DFT results

M-phase (P21/c) HfO2 (011) film with 7 layers of metal ions and vacuum on both sides, pristine surface by one-shot HSE06 on r²SCAN+rVV10 orbitals and geometries (remark: not checked against measurements; the k-mesh can miss a band edge) → electron affinity Eea of the termination with the higher vacuum energy, using the bulk conduction band edge 1.84 eV, electron affinity χ of the lower-E_vac face, referenced to the bulk conduction band minimum 1.35 eV
free-standing ZrO2 slab (parent phase: tetragonal P42/nmc, orientation: (100), cation layers: 8), indexed with a = 3.6 Å, b = 3.6 Å, c = 5.2 Å, coverage of 3 H2O per 37 Å² on each surface by one-shot HSE06 on r²SCAN+rVV10 orbitals and geometries (remark: not checked against measurements; some molecules are loosely bound and turn easily; sensitive to the arrangement of H; the k-mesh can miss a band edge) → bulk-referenced electron affinity (average of the two surfaces) 1.52 eV
freestanding (001)-oriented rutile TiO2 (P42/mnm) film 12 cation layers thick, pristine surface by r²SCAN+rVV10 (remark: not checked against measurements; the k-mesh can miss a band edge) → bulk-referenced electron affinity (average of the two surfaces) 3.75 eV
free-standing (100) slab of polar orthorhombic (Pca21) Hf0.5Zr0.5O2 with 6 cation layers, polar axis along c, alternating Hf and Zr planes, 2 HCl adsorbed per 26 Å² surface cell on each side by one-shot HSE06 on r²SCAN+rVV10 orbitals and geometries (remark: not checked against measurements; sensitive to the arrangement of H; the k-mesh can miss a band edge) → depth of the bulk conduction band minimum below the vacuum level of the positive polar face 3.73 eV, electron affinity from the bulk CBM at the negative polar surface 3.97 eV